{"compound": "RbGdO2 (11-20)", "space_group": "R-3m", "system": "5.3 Å film", "method": "HISS", "maximum local spin moment [μ_B]": 6.931}
{"compound": "Co3TlInO8", "space_group": "Cm", "method": "HSE12", "maximum local spin moment [μ_B]": 0.566}
{"compound": "RbLiSnF6", "space_group": "P312", "system": "neutral V_F, 27-atom cell", "method": "HSE06 hybrid DFT", "remark": "doubtful: two programs disagree under PBEsol", "maximum local spin moment [μ_B]": 0.157}
{"compound": "Rh2O3(II)-type Al2O3", "system": "Pb_Al, 1 in 16", "method": "DD-r2SCANH", "remark": "doubtful: differences from other cells or methods may come from unequal k-meshes, smearings or other settings", "maximum local spin moment [μ_B]": 0.242}
{"compound": "NiVO4", "space_group": "C2/m", "method": "HSE06 hybrid DFT", "maximum local spin moment [μ_B]": 0.926}
{"compound": "V8O19N", "space_group": "P1", "method": "rVV10", "maximum local spin moment [μ_B]": 0.533}
{"compound": "TiV2MoO10", "space_group": "P4", "system": "neutral v_O (next to 1 Mo), 28-atom cell", "method": "DFT-LDA", "remark": "doubtful: differences from other cells or methods may come from unequal k-meshes, smearings or other settings", "maximum local spin moment [μ_B]": 1.222}
{"compound": "BaCa2As2O8", "space_group": "R-3", "system": "neutral As vacancy, 26-atom cell", "method": "r2SCAN meta-GGA", "remark": "doubtful: the cell, or its vacuum, may be too small for this result", "maximum local spin moment [μ_B]": 0.557}